First-principles data

[r2SCAN] amorphous InGaZnO4 (cooled at 270 K/ps), 14 O atoms (those within 4 Å of the defect) at an O vacancy holding one H (charge -1; as H on metal; the missing O was bonded to 1 In, 1 Ga and 2 Zn; nearest metals Zn at 1.7 Å, Zn at 1.8 Å, Ga at 1.8 Å, In at 2.6 Å and Zn at 3.3 Å) (remark: not checked against measurements; a learned potential made the glass; it may ionize in a larger cell; metals trap two of the electrons, and in HSE06 such forms are almost never as stable as charge +1; without the cell's charged background, about 0.2 eV higher per unit of positive charge): average defect-induced change in the initial-state O 1s binding energy of the same atoms = -0.09 eV
[rev-vdW-DF2] cyclo[C(CCO)CCHCHCH] adsorbed on Rh(211): shortest C–Rh bond length between adsorbate and surface = 1.98 Å, d_O–C of the adsorbed species = 1.22 Å, longest C-C bond length in the adsorbate = 1.49 Å